First-principles data

PdPo [P6₃/mmc], (112̄0) face by r2SCAN → surface energy 0.61 J/m2
MnTa₂O₆ (manganese tantalate) [P4₂/mnm], (100) face by r2SCAN+U → surface energy 1.15 J/m2
Li₂AgIn₂AlTe₆ [I4̄2d], (110) face by r2SCAN → surface energy 0.33 J/m2
Sr3PbO4 [I-43m], (110) surface by r2SCAN → surface energy 0.93 J/m2
Sr7Ca4W2Re2O24 [I41/a], (001) surface by r2SCAN → surface energy 1.74 J/m2
AgTcO₄ (silver pertechnetate) [I4₁/amd], (112) face by r2SCAN+rVV10 → surface energy 0.38 J/m2
Ag₃SnGe₃SiP₆ [I222], (001) face by r2SCAN+rVV10 → surface energy 1.13 J/m2
K₂Li₄Lu₄O₉ [C2/m], (101̄) face by r2SCAN → surface energy 1.00 J/m2
TbScSe₂ [C2/m], (100) face by r2SCAN → surface energy 0.47 J/m2
ZnGeAs₂ (zinc germanium arsenide) [P4̄2c], (101) face by r2SCAN+rVV10 → surface energy 0.91 J/m2
Al7O3N5 [R3m], (11-20) surface by r2SCAN → surface energy 2.25 J/m2
ScSbSe [P4/nmm], (102) face by r2SCAN → surface energy 0.39 J/m2